When a Mg_Ga center (site 1 of 2) in epsilon-gallium monoselenide (substitution level 1/16) is calculated with PET-OMat-S+D3(BJ) (machine-learned potential), the substitution energy is 0.06 eV.
When In2Al6As6BiSb in Cm is calculated with GGA-PBEsol, the energy of formation is -0.22 eV/atom.
We ran GGA-PBEsol on a neutral V_Br center (4-fold site) in HgNa2Br4 in Cmmm (28-atom host supercell, chemical potentials taken from the elemental phases) and found that its defect formation energy is 2.25 eV.
When Ge substituting for Al in FeGa4Al in I4/mcm (1 in 4) is calculated with PBEsol+DMFT, the largest lasting moment of a d shell in the paramagnet is 0.476 μB and the largest instantaneous moment of a d shell is 1.734 μB.
When BaSrCa2Te8 in P422 is calculated with r²SCAN, the hole mass (harmonic mean over directions) is 0.348 m_e and the energy of mixing from BaCaTe4 and SrCaTe4 in the P4/nbm structure is 2.434 meV/atom.
When Fe4NbB2 in Cmmm is calculated with GGA-PBEsol, the lattice constant a is 3.355 Å, the lattice constant b is 11.99 Å, the lattice constant c is 3.349 Å, the density is 8.331 g/cm³, the mean distance to the nearest neighbour is 2.081 Å and the shortest distance between two atoms is 1.776 Å.
We ran PBEsol+DMFT on a thin film exposing the (110) face of PtCo2 (t_film ≈ 7 Å, surface ∥ parent {100}_cubic) and found that its calculated band gap is 0.00 eV.
When Ca substituting for Mg (next to 3 Ni and 5 Rh) in Mg4Rh3Ni in R-3m (1 in 16) is calculated with HSE, the density of states within about 0.4 eV of the Fermi level is 0.364 states/eV per atom.
When a Bi_Sn center (site 2 of 2) in SnSi3 in P-4m2 (substitution level 1/6) is calculated with PET-OMat-S (machine-learned potential), the substitution energy is 1.02 eV.
We ran DFT-LDA on a neutral Ru vacancy in RuRh3 in Pm-3m (32-atom cell) and found that its density of states within about 0.4 eV of the Fermi level is 1.155 states/eV per atom.
We ran HSE12s on the (100) face of NiCaSi3 in I4mm (film thickness 8.1 Å) (remark: doubtful: it includes the strain energy of another functional's geometry) and found that its surface energy is 1.01 J/m2.
We ran SevenNet-l3i5 (machine-learned potential) on a Mg_Zn center (site 2 of 2) in Zn3Pd5Sr4 in P-6m2 (substitution level 1/9) and found that its substitution energy is 0.09 eV.